First-principles data

vacant N site near the interface of Si$_3$N$_4$ on both polar faces of GaN, amorphous Si$_3$N$_4$ on GaN(0001) (Ga face), interface no. 1, 1.2 Å from the interface into the Si$_3$N$_4$, nearest neighbours 1 Ga + 2 Si by HSE06 (remark: one site in one model) => total spin moment in charge state +1 0.00 μB, d$_{min}$(Si-Ga) across the vacancy, q = +1 2.87 Å
near-interfacial V_O defect with one N atom added, a-Al$_2$O$_3$ on a-SiO$_2$, z = 0.6 Å into amorphous Al$_2$O$_3$, with z = 0 at interface 1 by HSE06 (remark: one site in one model) => total spin moment in charge state 0 1 μB, minimum bond length at the N atom (N–Si bond), charge state 0 1.694 Å, IAO atomic charge of N for the defect in charge state 0 -0.79 e, highest Hirshfeld atomic spin density, on N, q = 0 0.76 μB
V_Ga–H complex near the a-HfO$_2$/a-InGa$_3$Zn$_2$O$_8$ interface, z = 3.0 Å into amorphous InGa$_3$Zn$_2$O$_8$, with z = 0 at interface 1 by HSE06 (remark: one site in one model; the passivant doesn't stay bonded at the defect; the defect moves or rebonds away from this site) => total spin moment in charge state +2 0.00 μB, minimum bond length at the H atom (H–O bond), charge state +2 0.996 Å, IAO atomic charge of H for the defect in charge state +2 0.39 e
interstitial hydrogen near the interface between amorphous Al$_2$O$_3$ and the underlying amorphous InGaZnO$_4$, z = 0.5 Å into a-InGaZnO$_4$ (z = 0 at interface 1), nearest bonded atoms 1 O at q = +1, 1 Ga and 1 Zn at q = -1 by HSE06 (remark: one site in one model) => total spin moment in charge state 0 1 μB, IAO atomic charge of H for the defect in charge state 0 0.07 e, highest Hirshfeld atomic spin density, on H, q = 0 0.62 μB
Ge3≡Ge• dangling bond near the HfO$_2$/Ge(001) interface, 0.4 Å below the upper HfO$_2$/Ge(001) interface (interface 1), in the Ge by HSE06 (remark: one site in one model) => total spin moment in charge state -1 0.00 μB, shortest bond length of the Ge atom, to Ge, charge state -1 2.498 Å, IAO atomic charge of Ge for the defect in charge state -1 -0.04 e
N vacancy in the near-interface region of a SiO$_2$/Si$_3$N$_4$ heterostructure, at a depth of 1.1 Å in amorphous SiO$_2$ from interface 1, 3-fold coordinated by Si by HSE06 (remark: one site in one model) => total spin moment in charge state 0 1 μB, minimum silicon–silicon separation across the vacancy in the 0 charge state 2.36 Å, highest Hirshfeld atomic spin density, on Si, q = 0 0.54 μB
Si(111) surface covered with SiO$_2$, Si dangling bond (backed by three Si, a centre of the Pb family) near the interface, distance from interface 1 into the Si: 1.1 Å by HSE06 (remark: one site in one model) => total spin moment in charge state 0 1 μB, shortest bond length of the Si atom, to Si, charge state 0 2.326 Å, IAO atomic charge of Si for the defect in charge state 0 0.00 e, highest Hirshfeld atomic spin density, on Si, q = 0 0.57 μB
N incorporated in place of trivalent Ge (bonded to three Ge) near the interface of the Al$_2$O$_3$/Ge(001) stack, 0.3 Å below the upper Al$_2$O$_3$/Ge(001) interface (interface 1), in the Ge by HSE06 (remark: one site in one model) => total spin moment in charge state -2 0.00 μB, minimum bond length at the N atom (N–Ge bond), charge state -2 1.889 Å, IAO atomic charge of N for the defect in charge state -2 -0.84 e
indium vacancy complexed with hydrogen in the vicinity of the interface of amorphous Al$_2$O$_3$ with bixbyite-type In$_2$O$_3$(001), distance to interface 1: 3.7 Å, bixbyite In$_2$O$_3$ side by HSE06 (remark: one site in one model) => total spin moment in charge state +2 2 μB, minimum bond length at the H atom (H–O bond), charge state +2 0.966 Å, IAO atomic charge of H for the defect in charge state +2 0.40 e, highest Hirshfeld atomic spin density, on O, q = +2 0.88 μB
single V atom substituted for Mo in free-standing monolayer 2H-MoSe$_2$ by HSE06 (remark: such sites, shapes and spins missed their lab check) => net spin magnetic moment (q = -1) 0.0 μB, d$_{min}$(V–Se) in charge state -1 2.46 Å, Q$_B$(V) at q = -1 1.32 e
Ga vacancy near the interface of Al2O3 on GaN(0001), 0.8 Å into the GaN from interface 1 (Ga-face (0001) GaN against Al$_2$O$_3$), site bonded to 3 N + 1 O by HSE06 (remark: one site in one model; the defect moves or rebonds away from this site) => total spin moment in charge state +2 1 μB, minimum nitrogen–nitrogen separation across the vacancy in the +2 charge state 1.19 Å, highest Hirshfeld atomic spin density, on N, q = +2 0.60 μB
Cu on B's site in free-standing monolayer h-BN by HSE06 (remark: such sites, shapes and spins missed their lab check) => net spin magnetic moment (q = 0) 2 μB, d$_{min}$(Cu–N) in charge state 0 1.81 Å, Q$_B$(Cu) at q = 0 1.05 e, net spin magnetic moment (q = -1) 1 μB, d$_{min}$(Cu–N) in charge state -1 1.82 Å, Q$_B$(Cu) at q = -1 0.98 e
Re substituting for Se in free-standing monolayer 2H-WSe2 by HSE06 (remark: the spin is unsure; such sites, shapes and spins missed their lab check) => net spin magnetic moment (q = -1) 2 μB
interstitial hydrogen near the interface between amorphous HfO$_2$ and the underlying amorphous Al$_2$O$_3$, on the a-Al$_2$O$_3$ side, 0.8 Å from interface 2, bonds: 1 O at charge +1, 2 Hf at charge -1 by HSE06 (remark: one site in one model; its depth differs with its charge) => total spin moment in charge state +1 0.00 μB, minimum bond length at the H atom (H–O bond), charge state +1 1.01 Å, IAO atomic charge of H for the defect in charge state +1 0.37 e
N-for-Se substitution in a suspended 2H Janus WSSe monolayer by HSE06 (remark: such sites, shapes and spins missed their lab check) => net spin magnetic moment (q = +1) 0.0 μB, d$_{min}$(N–W) in charge state +1 1.97 Å, Q$_B$(N) at q = +1 -1.28 e, net spin magnetic moment (q = 0) 1 μB, d$_{min}$(N–W) in charge state 0 2.00 Å, Q$_B$(N) at q = 0 -1.27 e
oxygen vacancy (V_O) close to the interface between amorphous HfO$_2$ and amorphous InGaZnO$_4$, at a depth of 1.8 Å in amorphous HfO$_2$ from interface 2, 3-fold coordinated by Hf by HSE06 (remark: one site in one model; the defect moves or rebonds away from this site) => total spin moment in charge state +2 0.00 μB, minimum hafnium–hafnium separation across the vacancy in the +2 charge state 3.40 Å
regular C-C bond with added 2 H near the interface of SiO2 on the polar faces of 4H-SiC (model 4), distance from interface 1 1.1 Å, within 4H-SiC, (0001) Si-face in contact with SiO$_2$ by HSE06 (remark: one site in one model; the defect moves or rebonds away from this site) => total spin moment in charge state 0 0.00 μB
a Zn vacancy with added H near the interface of amorphous Al2O3 on amorphous InGaZn4O7, 2.4 Å into the amorphous InGaZn4O7 from interface 1 by HSE06 (remark: one site in one model) => total spin moment in charge state +1 0.00 μB, minimum bond length at the H atom (H–O bond), charge state +1 0.966 Å, IAO atomic charge of H for the defect in charge state +1 0.38 e
interstitial H near the SiO$_2$/Si$_{0.5}$Ge$_{0.5}$(001) interface, with the Si$_{0.5}$Ge$_{0.5}$ strained to Si, depth of 1.8 Å in amorphous SiO$_2$ from interface 1, 1 Si neighbor(s) in charge state +1, 1 Si neighbor(s) in charge state -1 by HSE06 (remark: one site in one model) => total spin moment in charge state -1 0.00 μB, minimum bond length at the H atom (H–Si bond), charge state -1 1.46 Å, IAO atomic charge of H for the defect in charge state -1 -0.21 e
V_O defect in the interface region of HfO$_2$ on Si(001), 1.0 Å into the amorphous HfO2 from interface 2, the lower (001) face of Si against HfO2, at a site bonded to 1 Hf + 1 Si by HSE06 (remark: one site in one model) => total spin moment in charge state +1 1 μB, d$_{min}$(Si-Hf) across the vacancy, q = +1 3.45 Å, highest Hirshfeld atomic spin density, on Si, q = +1 0.46 μB
Si vacancy near the interface of HfO2/SiO2 on Si0.75Ge0.25(001) strained to Si, 1.7 Å into the Si0.75Ge0.25 from interface 1, the upper (001) face of Si0.75Ge0.25 against SiO2, at a site bonded to 1 Ge + 3 Si by HSE06 (remark: one site in one model) => total spin moment in charge state 0 0.00 μB, d$_{min}$(Si-Ge) across the vacancy, q = 0 3.07 Å
Ga vacancy with 2 added H near the amorphous SiO$_2$/amorphous InGaZnO$_4$ interface, z = 2.6 Å into amorphous InGaZnO$_4$, with z = 0 at interface 1 by HSE06 (remark: one site in one model) => total spin moment in charge state -1 0.00 μB
silver atom replacing tin in a free-standing SnO monolayer by HSE06 (remark: such sites, shapes and spins missed their lab check) => net spin magnetic moment (q = 0) 1 μB, d$_{min}$(Ag–O) in charge state 0 2.37 Å, Q$_B$(Ag) at q = 0 0.59 e, net spin magnetic moment (q = -1) 0.0 μB, d$_{min}$(Ag–O) in charge state -1 2.36 Å, Q$_B$(Ag) at q = -1 0.63 e
Si vacancy near the interface of pseudomorphic Si$_{0.5}$Ge$_{0.5}$ on Si(001), 3.4 Å from interface 1 into the Si, bonded to 4 Si atoms by HSE06 (remark: one site in one model; the defect moves or rebonds away from this site) => total spin moment in charge state -1 1 μB, minimum silicon–silicon separation across the vacancy in the -1 charge state 2.43 Å, highest Hirshfeld atomic spin density, on Si, q = -1 0.41 μB